DFT results

Q: What does MACE-MPA-0 (machine-learned potential) give for the (100) surface of GeSiO4 [Cmmm] (15.2 Å film)?
A: The surface energy is 1.13 J/m^2.

Task: estimate the HSE06@PBE result for α-cristobalite SiO2 [P43212].
Answer: calculated bandgap 7.33 eV
Experiment gives SiO2 (α-quartz, P3121) a band gap of 8.9 eV.

Task: estimate the PBEsol result for ordered TiCoSb0.75As0.25 [P-43m] (remark: doubtful).
Answer: directionally averaged hole effective mass (harmonic mean) 0.747 m_0

Task: estimate the PBE result for a (11-20)-oriented WC-type NbN surface (8.9 Å film).
Answer: average nearest-neighbor distance ⟨dNN⟩ 2.159 angstrom, slab thickness between the outermost nuclei 7.215 angstrom and shortest interatomic distance 2.057 angstrom

Q: What does MACE-MPA-0+D3(BJ) (machine-learned potential) give for Y7ScIn4N12 [I4/mmm]?
A: The polycrystalline shear modulus in the Voigt-Reuss-Hill approximation is 106.0 GPa, the VRH Young's modulus is 259.9 GPa, the highest Gamma-point phonon wavenumber of the calculated cell is 534.6 cm-1, the enthalpy of mixing ΔH_mix from the P4/mmm end members Sc2InN3 and Y2InN3 is 13.72 meV/atom, the Poisson's ratio (Hill) is 0.226 and the isotropic aggregate VP is 6.769 km s⁻¹.

Task: estimate the PBEsol result for In substituting for Ti in Sr2HfTiO6 [I4/m] (1 in 4).
Answer: maximum atom-resolved spin moment 0.090 Bohr magnetons

Q: What does PBEsol give for the (11-20) surface of W2GeSi [P-6m2] (6.3 Å film)?
A: The average nearest-neighbor distance ⟨dNN⟩ is 2.503 angstrom, the slab thickness between the outermost nuclei is 5.309 angstrom and the shortest interatomic distance is 2.497 angstrom.

Q: What does LDA give for the (100) surface of rutile VO2 [P42/mnm] (9.1 Å film)?
A: The surface energy is 0.92 J/m^2.